First-principles data

## Ni5(PO4)4 in P-1
DFT-r2SCAN results
computed energy gap: 0.31 eV

## Li3NdTe3 in R-3
r²SCAN+rVV10 results
mass density: 4.55 g/cc
signed distance to the hull of all other phases (positive above): 26 meV atom⁻¹

## TiTaN(01-11) in P3m1
DFT-r2SCAN results
remark: on the TiN side of (01−11), C next to Ta and Ti, O to Ti, at a higher saddle than the lowest, with the bond at 1.30 Å
transition-state energy E_TS for dissociative adsorption of CO2 (r²SCAN): -1.94 eV

## antiperovskite Sc3SnC(110)
DFT-r2SCAN results
surface energy γ: 1.77 J m-2

## Ca3AlN3 in P2_1/c
r²SCAN+rVV10 results
computed energy gap: 3.12 eV

## SrNi2Ge in P63/mmc
DFT-PBEsol results
V/N: 18.6 Å³ per atom

## Li4PdSn in Cmcm
DFT-r2SCAN results
V/N: 15.9 Å³ per atom

## Na2BSO4F3 in P-1
G0W0 from r²SCAN results
computed minimum direct gap minus fundamental gap from G0W0, excluding exciton binding: 0.08 eV

## AgBi3Ta12O36 in P1
DFT-r2SCAN results
maximum local moment m_max: 0.41 μB
saturation magnetisation μ_0M_s: 0.03 T

## ScCuSn in P6_3mc
r²SCAN+rVV10 results
V/N: 18.8 Å³ per atom

## AgCu3In4Se8 in P1
r²SCAN+rVV10 results
formation energy per atom: -0.52 eV/atom

## Pb2V3O9 in Cc
r²SCAN+U results
formation energy per atom: -2.17 eV/atom